{"formula": "near-interfacial V_O in an amorphous Y2O3/SiO2 bilayer, both layers amorphous", "case": "2.7 Å into the amorphous Y2O3 from interface 1, at a site bonded to 4 Y", "xc": "HSE06 hybrid DFT", "remark": "one site in one model; the glass itself may hold the carrier; this method missed its lab check", "ε(0/-1) − E_VBM, a-Y2O3 [eV]": 4.40, "Ec − E(0/-1), amorphous Y2O3 [eV]": 0.75, "ε(0/-1) − E_VBM, a-SiO2 [eV]": 5.92, "Ec − E(0/-1), amorphous SiO2 [eV]": 1.55}